Calculated properties

r2SCAN+rVV10 gives tetragonal (P42/nmc) HfO2 with Sr on 6.25% of the cation sites and Nb on 12.5% of the cation sites (stress-free, one quasi-random Hf26Nb4Sr2O64 cell) (remark: the tetragonal cell is distorted, and is tetragonal only on average) an effective coordination number (ECN) of Nb of 5.3, an average first-shell bond length of Nb of 1.964 Å, an effective coordination number (ECN) of Hf of 6.3, an average first-shell bond length of Hf of 2.120 Å, an effective coordination number (ECN) of Sr of 7.8 and an average first-shell bond length of Sr of 2.438 Å.